compound & symmetry & system & functional & remark & relaxation energy (charge 0, from the geometry of charge -1) [eV] & Huang Rhys factor (charge 0, from the geometry of charge -1) & effective phonon energy (charge 0, along the 0/-1 configuration coordinate) [meV] & relaxation energy (charge -1, from the geometry of charge 0) [eV] & Huang Rhys factor (charge -1, from the geometry of charge 0) & effective phonon energy (charge -1, along the 0/-1 configuration coordinate) [meV] \\
\hline
InGaZnO4 & P2/m & Ga on Zn's site next to interstitial O, with its cations ordered, net spin 1 μB at charge 0 and 0 μB at charge -1 & r2SCAN & one charge is never the lowest (negative U); such values missed their lab check & 0.85 & 33 & 20 & 1.29 & 49 & 23 \\